Calculations on Ir3Sb2Te9 (space group Cmcm) with r2SCAN yield a net moment of 0.0 μB/atom.
Calculations on Ag₃TaS₄ (space group P4̄3n) with r2SCAN yield a net moment of 0.0 μB/atom.
Calculations on Mg₃Pt₅B₂ (space group P4/mbm) with r2SCAN yield a net moment of 0.0 μB/atom.
Calculations on CaSc2TeO7 (space group Cmcm) with r2SCAN yield a net moment of 0.0 μB/atom.